First-principles data

r²SCAN on HSE06 geometries predicts that a missing N atom neighboring a C substitutional on N in cubic boron nitride (charge +1, spin 1/2, about Cs symmetry, nucleus: B with 4 N at 1.55 to 1.60 Å, 2.41 Å from the atom with the most spin, mean of 2 alike) has an e²qQ/h for ¹¹B of 0.64 MHz and a net unpaired spin inside the atomic Voronoi polyhedron of 0.007 electrons.